Simulation summary

We ran HSE on SnMgO3 (C2/m) and found that its computed lowest direct bandgap is 3.967 eV.

When La3BiSe3 (C2/m) is calculated with GAM, the computed lowest direct bandgap is 0.668 eV.